bare Mo(110), reaction MoCl5 → MoCl4* + Cl* at a full inhibitor layer of trichloro(propyl)silane (bound by Si(nPr)Cl3 → SiC3H7* + 3 Cl*; 2.0 per nm²), less one molecule per cell,, 1.54 nm² cell; r2SCAN+rVV10 (remark: an unconfirmed saddle; the inhibitors move aside, over an unknown barrier; the reference layer relaxed to a lower form); reacting Mo-Cl distance at the transition state (shorter of two): 2.46 Å; reacting Mo-Cl distance at the transition state (longer of two): 2.90 Å; reacting Mo-Mo distance at the transition state: 2.74 Å
clean C54-TiSi2(001), reaction MoO2Cl2 → MoO2Cl* + Cl* at a full inhibitor layer of ethanol (bound by EtOH → C2H5O* + H*; 5.1 per nm²), less one molecule per cell,, surface cell area 1.57 nm²; r2SCAN+rVV10 (remark: an unconfirmed saddle; other bonds change too; the inhibitors move aside, over an unknown barrier; the slab has a lower form); reacting Mo-Cl distance at the transition state: 2.88 Å; reacting Mo-Si distance at the transition state: 2.49 Å; reacting Cl-Si distance at the transition state: 2.51 Å
clean (100)-oriented TiN surface, reaction MoO2Cl2 → MoO2Cl* + Cl* at a full inhibitor layer of trimethoxy(phenyl)silane (bound by SiPh(OMe)3 → SiC8H11O2* + CH3O*; 1.1 per nm²), less one molecule per cell,, surface cell area 1.78 nm²; r2SCAN+rVV10; reacting Mo-Cl distance at the transition state: 3.91 Å; reacting Cl-Ti distance at the transition state: 2.76 Å
bare (110) face of tungsten, reaction MoCl5 → MoCl4* + Cl* at a full inhibitor layer of 3-hexyne (bound by hexyne → C6H9* + ½ H2; 3.4 per nm²), surface cell area 1.48 nm²; r2SCAN+rVV10 (remark: the inhibitors move aside, over an unknown barrier); reacting Mo-Cl distance at the transition state: 3.87 Å; reacting Mo-W distance at the transition state: 2.61 Å; reacting Cl-W distance at the transition state: 3.57 Å